Simulation summary

Q: What does transition-state theory on HSE06-D3(BJ)//r2SCAN+rVV10 give for the reaction WCl4* + H2 → WHCl3* + HCl on Cu2O(100) with a bridging-OH density of 5.6 nm⁻² (copper native-oxide model), holding the O-WCl4* left when WCl5 reacts with O-H* and releases HCl (supercell area 1.43 nm², p_gas = 10 Pa) (remark: not checked against measurements)?
A: The Arrhenius activation energy of the reaction from the adsorbed state at 250 °C is 1.13 eV, the common logarithm of the forward reaction rate coefficient (per second, from the adsorbed state) at 250 °C is 2.3, the decadic logarithm of the reverse reaction rate constant, k in s⁻¹, at 250 °C is 8.0, the Arrhenius activation energy for desorption of the gaseous product at 250 °C is 0.35 eV, the decadic logarithm of the rate constant for release of the gaseous product from the surface in s⁻¹ at 250 °C is 11.5 and the log10 of the reactive sticking probability at 250 °C is -13.5.

Q: What does transition-state theory on rev-vdW-DF2//r2SCAN+rVV10 give for the reaction O-H* + Ru(tmm)(CO)3 → O-Ru(CO)3(tmm·H)* (Ru(tmm)(CO)3 = tricarbonyl(trimethylenemethane)ruthenium) at a full inhibitor layer of acetylacetone (enol) (bound by Hacac + OH* → C5H7O2* + H2O; 2.5 per nm²), less one molecule per cell, on Ru(0001) surface covered by disordered RuO2 with 3.8 OH/nm² (Ru native-oxide model) (supercell area 1.57 nm², p_gas = 10 Pa) (remark: not checked against measurements; from a constrained structure, not a true saddle; its electronic state is in doubt; one patch of a glass that a learned potential made; the product can fall back, so it assumes a further step that takes 1 s; the true top may be higher; with estimated vibrations)?
A: The lg(r_net / s⁻¹) per site, competing pathways excluded, T = 150 °C is -10.2, the lg(r_net / s⁻¹) per site, competing pathways excluded, T = 250 °C is -10.9 and the lg(r_net / s⁻¹) per site, competing pathways excluded, T = 350 °C is -11.4.

Task: estimate the transition-state theory on HSE06-D3(BJ)//r2SCAN+rVV10 result for the reaction MoCl5 → MoCl4* + Cl* on a-HfO2 with 6.7 F/nm² (supercell area 1.19 nm², p_gas = 10 Pa) (remark: r2SCAN+rVV10 missed its lab check on sticking probabilities; a lower path may exist; one patch of a glass that a learned potential made; the slab has a lower form).
Answer: decadic logarithm of the reverse reaction rate constant, k in s⁻¹, at 250 °C 6.8 and log10 of the gross forward rate per site in s⁻¹ at 250 °C, not corrected for the reverse reaction 4.1

Task: estimate the transition-state theory on r2SCAN+rVV10 result for the reaction Hf(NMe2)4 → C8H23HfN4* + H* (by C-H scission, on the surface's metal atoms; Hf(NMe2)4 = tetrakis(dimethylamido)hafnium) at a full inhibitor layer of (dimethylamino)trimethylsilane (bound by SiMe3(NMe2) → SiC3H9* + C2H6N*; 1.1 per nm²) on Ru(0001) with a (2×2) overlayer of 0.25 ML O in hcp hollow sites (supercell area 1.76 nm², p_gas = 10 Pa) (remark: not checked against measurements; assumes that the H is carried off; the inhibitors move aside, over an unknown barrier; with estimated vibrations).
Answer: lg(r_net / s⁻¹) per site, competing pathways excluded, T = 150 °C -5.1, lg(r_net / s⁻¹) per site, competing pathways excluded, T = 250 °C -5.2 and lg(r_net / s⁻¹) per site, competing pathways excluded, T = 350 °C -5.3

Q: What does rev-vdW-DF2//r2SCAN+rVV10 give for H2 adsorbed on amorphous WO3 with 4.1 OH per nm² (a model of tungsten's native oxide), carrying the product of O-H* + Ru(C6H6)(chd) → O-Ru(C6H6)(chd·H)* (supercell area of 1.46 nm²) (remark: not checked against measurements; one patch of a glass that a learned potential made)?
A: The E_ads of the molecule (negative = bound) is -0.09 eV.

Task: estimate the transition-state theory on r2SCAN+rVV10 result for the reaction [C4H9S]* + SiH3(NiPr2) → NiPr2* + [C4H9S]SiH3 (SiH3(NiPr2) = (diisopropylamino)silane) at a full inhibitor layer of butanethiol (bound by BuSH → C4H9S* + ½ H2; 6.1 per nm²) on clean W(110) (supercell area 1.48 nm², p_gas = 10 Pa) (remark: not checked against measurements; from a constrained structure, not a true saddle; the final products' energy is unknown; with estimated vibrations).
Answer: lg(r_net / s⁻¹) per site, competing pathways excluded, T = 150 °C -88.7, lg(r_net / s⁻¹) per site, competing pathways excluded, T = 250 °C -72.0 and lg(r_net / s⁻¹) per site, competing pathways excluded, T = 350 °C -60.7

Task: estimate the transition-state theory on rev-vdW-DF2//r2SCAN+rVV10 result for tricarbonyl(trimethylenemethane)ruthenium adsorbed on a full inhibitor layer of diethyl sulfide (bound by Et2S → C2H5S* + C2H5*; 2.2 per nm²), less one molecule per cell, on bare TiN(100) (1.78 nm² cell, gas at 10 Pa) (remark: not checked against measurements; with estimated vibrations).
Answer: log10 θ_mol,eq (fractional, non-reactive) at 250 °C -6.4

Q: What does transition-state theory on HSE06-D3(BJ)//r2SCAN+rVV10 give for the reaction [C6H5O3P]H* + HfCl4 → [C6H5O3P]HfCl3* + HCl at a full inhibitor layer of phenylphosphonic acid (bound by PhPO3H2 + OH* → PC6H6O3* + H2O; 3.4 per nm²), less one molecule per cell, on amorphous SiO2 with 4.1 OH/nm² (supercell area 1.45 nm², p_gas = 10 Pa) (remark: not checked against measurements; from a constrained structure, not a true saddle; one patch of a glass that a learned potential made; the constraint may raise the top; the products lie above the transition state; the slab has a lower form; with estimated vibrations)?
A: The lg(r_net / s⁻¹) per site, competing pathways excluded, T = 150 °C is 4.1, the lg(r_net / s⁻¹) per site, competing pathways excluded, T = 250 °C is 4.1 and the lg(r_net / s⁻¹) per site, competing pathways excluded, T = 350 °C is 4.1.